First-principles data

At the transition-state theory on HSE06-D3(BJ)//r²SCAN+rVV10 level, the reaction Hhfac → hfac* + H* (by O-H scission, opening one of the surface's Si-O bonds; Hhfac = hexafluoroacetylacetone (enol)) on a-SiO2 with an OH site density of 4.1 sites/nm² (A = 1.45 nm², P = 10 Pa) (remark: r2SCAN+rVV10 missed its lab check on sticking probabilities; one patch of a glass that a learned potential made; the slab has a lower form; with estimated vibrations) shows a common logarithm of the forward reaction rate coefficient (per second, from the adsorbed state) at 250 °C of 0.4.
At the transition-state theory on optB88-vdW//r²SCAN+rVV10 level, the reaction [C2H3O2]* + Ti(NMe2)4 → NMe2* + [C2H3O2]Ti(NMe2)3 (Ti(NMe2)4 = tetrakis(dimethylamido)titanium) at a full inhibitor layer of acetic acid (bound by AcOH + NH2* → C2H3O2* + NH3; 4.3 per nm²), less one molecule per cell, on amorphous Si3N4 with surface densities of 4.3 NH2 and 4.3 NH per nm² (A = 1.16 nm², P = 10 Pa) (remark: not checked against measurements; its edge-sharing tetrahedra may be unusually reactive; one patch of a glass that a learned potential made; the slab has a lower form; with estimated vibrations) shows a common logarithm of the forward reaction rate coefficient (per second, from the adsorbed state) at 250 °C of -15.9.
At the transition-state theory on optB88-vdW//r²SCAN+rVV10 level, the reaction Ru(PhEt)(Et-chd) → Ru(PhEt)* + Et-chd* (Ru(PhEt)(Et-chd) = (1-ethyl-1,4-cyclohexadiene)(ethylbenzene)ruthenium) at a full inhibitor layer of aniline (bound by aniline → C6H6N* + ½ H2; 1.9 per nm²) on bare ruthenium(0001) (A = 1.57 nm², P = 10 Pa) (remark: not checked against measurements; an unconfirmed saddle; the inhibitors move aside, over an unknown barrier; with estimated vibrations) shows a common logarithm of the forward reaction rate coefficient (per second, from the adsorbed state) at 250 °C of -5.6.
At the transition-state theory on HSE06-D3(BJ)//r²SCAN+rVV10 level, the reaction WF6 → WF5* + F* at a full inhibitor layer of acetic acid (bound by AcOH + OH* → C2H3O2* + H2O; 5.4 per nm²), less one molecule per cell, on amorphous Al2O3 with 7.2 OH per nm² (1.11 nm² cell, gas at 10 Pa) (remark: not checked against measurements; a higher saddle may lie on the way; a surface atom is drawn up, over an unknown barrier; from a constrained structure, not a true saddle; one patch of a glass that a learned potential made; the reference layer relaxed to a lower form; the slab has a lower form; the top may be a constrained point on the way into the layer; with estimated vibrations) shows a common logarithm of the forward reaction rate coefficient (per second, from the adsorbed state) at 400 °C of -9.1.
At the transition-state theory on rev-vdW-DF2//r²SCAN+rVV10 level, the reaction Si-H* + Ru(EtCp)(dmpd) → Si-Ru(dmpd)* + EtCpH (with further changes of bonds; Ru(EtCp)(dmpd) = (2,4-dimethylpentadienyl)(ethylcyclopentadienyl)ruthenium) on Si(100)-(2×1), with one H on each dimer atom (1.18 nm² cell, gas at 10 Pa) (remark: this method missed its lab check on sticking probabilities; a lower path may exist; crowded by its periodic images; the saddle covers only part of the step; with estimated vibrations) shows a common logarithm of the forward reaction rate coefficient (per second, from the adsorbed state) at 250 °C of -1.5.
At the transition-state theory on optB88-vdW//r²SCAN+rVV10 level, the reaction AlMe3 → AlMe2* + Me* (AlMe3 = trimethylaluminium) at a full inhibitor layer of acetic acid (bound by AcOH → C2H3O2* + ½ H2; 7.4 per nm²), less one molecule per cell, on bare tungsten(110) (A = 1.48 nm², P = 10 Pa) (remark: not checked against measurements; from a constrained structure, not a true saddle; the inhibitors move aside, over an unknown barrier; the true top may be higher; with estimated vibrations) shows a common logarithm of the forward reaction rate coefficient (per second, from the adsorbed state) at 250 °C of -2.1.